formula	symmetry	theory	result
RuY2Ge2	C2/m	r2SCAN meta-GGA	magnetic moment 0.04 μB/atom
Sr2AcTaO6	P21/c	r2SCAN meta-GGA	ΔE_hull 31 meV atom⁻¹; E_coh per atom 6.54 eV per atom; crystallographic density D_x 7.25 g/cm3; ΔH_f (incl. SOC) -3.325 eV per atom